First-principles data

Compound  Symmetry  System  Theory  Remark  Result
GeO2  -  (001) film, about 10 Å thick, with Te for the outermost O  HSEsol  -  electron affinity (EA) 3.74 eV
AsLi2S4Tl  I-42m  -  DFT-LDA  -  theoretical lowest direct bandgap 1.510 eV
InS2Te  R-3m  -  WC  -  DOS near EF (about ±0.2 eV) 0.331 states/eV per atom; avg. Fermi velocity vF 5.638 10⁵ m/s
Ge  P-3m1  Ir substituting for Ge, 1 in 36  DFT (PBEsol)  doubtful  substitution energy E_sub 0.80 eV
HfSb2  P4/nmm  neutral Hf vacancy, 24-atom cell, Sb-rich  DFT (PBEsol)  -  formation enthalpy 1.23 eV
AlCoSi  P21/m  neutral antisite silicon on the cobalt sublattice, 36-atom cell  HLE17  -  DOS near EF (about ±0.4 eV) 0.416 states/eV per atom
K2NaGaI4  P2/m  neutral I vacancy (next to 2 Ga, 3 K and 1 Na), 32-atom cell, from the pure elements  DFT-LDA  doubtful: it includes the strain energy of another functional's geometry  formation enthalpy 3.87 eV
CaBiO3  R3  Na substituting for Ca (site 2 of 2), 12.5% Na  r2SCAN+D3(BJ)  -  theoretical widest band gap in the vicinity of the Fermi level 1.980 eV; theoretical occupied-unoccupied gap 0.000 eV
Ga3RuY  Pm-3m  indium incorporated on the gallium sublattice (10-fold site), 1 in 18  HISS  -  DOS near EF (about ±0.4 eV) 0.304 states/eV per atom
ordered YGa1.5Al1.5  R-3m  (0001) surface, 9.3 Å film  HSE06 hybrid DFT  -  work function 3.55 eV
Zn2SiF8  C2/m  -  r2SCAN meta-GGA  doubtful  hole effective mass (harmonic mean over directions) 2.541 m₀
NiRhTa6  Pm-3  -  DFT (PBEsol)  -  bulk modulus 230 GPa
TlIn3ZrTe4  P-1  -  DFT (PBEsol)  -  ΔE_mix vs. C2/m Tl4ZrTe4 and C2/m In4ZrTe4 -0.086 meV atom⁻¹
ordered ZnS0.4Se0.2Te0.4  Cm  (0 1 0) surface, 6.0 Å film  GAM  -  electron affinity (EA) 3.46 eV
Li2Na2O4Zr  C2/m  -  vdW-DF-cx  -  theoretical widest band gap in the vicinity of the Fermi level 3.614 eV; theoretical occupied-unoccupied gap 3.614 eV
O7SbY3  Cmcm  germanium incorporated on the antimony sublattice, 1 in 4  DFT-LDA  doubtful: the moment doesn't fit the electron count, so bands are partly filled on this k-mesh  theoretical widest band gap in the vicinity of the Fermi level 3.074 eV; theoretical occupied-unoccupied gap 0.000 eV